Mg6SiGe2 (Immm), (001)-oriented surface, 20.2 Å film; r2SCAN; ionization potential (IP): 4.06 eV
Ga5AlN5P (R3), neutral nitrogen-site vacancy (site 1 of 3), 24-atom cell, from the pure elements; MACE-MPA-0 (machine-learned potential); defect formation energy: 2.26 eV
InGaN2 (C2/m); r2SCAN+D3(BJ); volume: 10.9 Å³ per atom
ZnCd2Sb2P4 (P-42m); PBE (remark: doubtful: the cell and its end members may not have kept one structure); mixing enthalpy with respect to P-43m Zn3Sb2P4 and P-43m Cd3Sb2P4: -7.493 meV per atom
WMo2TiSe8 (P-6m2), neutral titanium-on-molybdenum antisite defect, 36-atom cell; PBE+D3(BJ); mean outward NN displacement Δr around the defect: 0.008 Å; largest host-atom relaxation distance: 0.023 Å
ZnSnO3 (R3c), gallium dopant on a zinc site, 1 in 8; PBE+D3(BJ); calculated widest band gap in the vicinity of the Fermi level: 0.754 eV; calculated E_LUMO − E_HOMO: 0.000 eV; vs lab value: undoped ZnSnO3 (R3c): band gap 3.4 eV
InGa4N5 (I-4), neutral Ga interstitial, 30-atom cell, from the pure elements; r2SCAN; defect formation energy: 7.33 eV
Cs2Se3 (Cmc2_1), (100)-oriented surface, 12.2 Å film; PBE0@PBE; ionization potential (IP): 5.42 eV